HISS run on cobalt phosphosulphide(0 1 0) surface (space group Pmn21), slab thickness = 13.1 Å (remark: doubtful) finished: E_vac − EF = 5.43 eV
LDA run on S2 V3, freestanding sheet finished: E_vac − EF = 4.57 eV
HISS run on La1 Sc5 Zn4, (101)-cut slab, roughly 10 angstroms thick, using the ordered phase's crystallographic axes, outermost scandium atoms replaced by zirconium finished: E_vac − EF = 3.68 eV
PBEsol run on Fe1 Ir2 W1(1 0 0) surface (space group I4/mmm), slab thickness = 7.7 Å finished: E_vac − EF = 5.02 eV
r2SCAN+SOC run on Nb4W3Mo4 (space group C2/m), (110) surface, 8.9 Å film finished: E_vac − EF = 4.24 eV
r2SCAN run on Al1 Pt1 Sr2(11-20) surface (space group R3m), slab thickness = 8.7 Å finished: E_vac − EF = 2.97 eV
HSE06 run on TiGa (space group I41/amd), (001) surface, 14.4 Å film finished: E_vac − EF = 3.73 eV
AM05 run on Mo2 O6 V1(0 0 1) surface (space group P42/mnm), slab thickness = 12.5 Å (remark: doubtful: the cell's symmetry or starting geometry may have kept it from a lower structure) finished: E_vac − EF = 4.31 eV